Calculated properties

PBEsol predicts that NbWSi (niobium tungsten silicide) (Fmmm) (on the lattice of HfWSi) has a theoretical energy band gap of 0.0 eV.
HSE06+BSE predicts that ordered K₂.₅Rb₀.₅TeF (I4/mmm) has a n_BSE(589 nm) of 2.283.
HISS predicts that the Ta-W-Mo compound TaW₄Mo (P3̄m1) has a theoretical energy band gap of 0.0 eV.
r²SCAN predicts that CaRhNiSi2 (I-4m2) (+2.4% uniaxial strain along [110], other dimensions held) has a DOS within ~0.2 eV of EF of 0.567 states/eV per atom, a strain energy Es of 5.143 meV/atom and a uniaxial normal stress (compression negative) of 4.014 GPa.
r²SCAN predicts that SrBi₂S₆ (strontium bismuth sulfide) (P3̄1m) has a cell parameter a of 6.678 angstrom, a unit cell dimension c of 6.565 angstrom, a ρ of 4.571 g/cc, a mean NN distance of 2.668 angstrom, a shortest S nearest-neighbour distance of 2.622 angstrom and a longest S–X distance (X = first-shell neighbor) of 2.622 angstrom.
optB88-vdW predicts that the Ag-In compound AgIn₂ (P6₃/mmc) has a ΔHf of 0.0 eV atom⁻¹.
r²SCAN gives In₂PBi (I4̄2d) a ρ of 6.203 g/cc, a mean NN distance of 2.664 angstrom, a cell parameter a of 6.343 angstrom, a unit cell dimension c of 12.50 angstrom and a mean P-site bond distance (CN = 4) of 2.586 angstrom.
r²SCAN+D4 gives NaH3N3C3O3Cl (R3m) (-1.5% biaxial strain in the (0001) plane) a cell volume per atom of 13 Å³ per atom.
MACE-MPA-0 (machine-learned potential) predicts that HfCo₃B (hafnium cobalt boride) (Pm3̄m) has a cell volume per atom of 11 Å³ per atom.
rVV10 predicts that ordered HgTeSe₁.₅S₀.₅ (Cm) (+0.75% biaxial strain in the (001) plane) has a strain energy Es of 0.877 meV/atom and a mean in-plane stress (negative in compression) of 0.661 GPa.
HSE06 predicts that ScAuO₂ (scandium gold oxide) (P6₃/mmc) has a theoretical minimum vertical band gap of 3.025 eV.
PBEsol predicts that Ag3SbTe3 (R3c) has a lowest zone-centre optic mode frequency (negative when imaginary) of 20.66 cm⁻¹.